First-principles data

Compound & Space group & experiment & Theory & Remark & Formation energy [eV atom⁻¹] \\
\hline
Y3H3I2ClBr3 & Cm & - & PET-OMat-S+D3(BJ) (machine-learned potential) & - & -1.74 \\
V8N & Fm-3m & - & MACE-MPA-0 (machine-learned potential) & - & -0.17 \\
Li2LuBiTe4 & P2/m & - & BEEF-vdW & - & -0.87 \\
calcium chloride CaCl2 & Fm-3m & CaCl2 (Pnnm): formation enthalpy = -795 kJ/mol (298.15 K) & DFT-LDA & doubtful: it includes the strain energy of another functional's geometry & -2.61 \\